Calculated properties

Within PET-MAD-S 1.6 (machine-learned potential), Zr2Ta2Si3Ge (Pm) is found to have a volume of 17.3 Å³ per atom.
AgAu (P4/mmm, no. 123) (1 + 1 superlattice) was studied in PET-OMAD-S (machine-learned potential), where its volume equals 16.8 Å³ per atom.
Within PET-MAD-S 1.6 (machine-learned potential), CoNiSi4 (P4/nmm, no. 129) (2 + 2 superlattice) is found to have a volume of 12.6 Å³ per atom.
ZnCdHg2S2Te2 (P3m1, no. 156) (1 + 1 superlattice) was studied in Stillinger-Weber (force field), where its volume equals 27.8 Å³ per atom.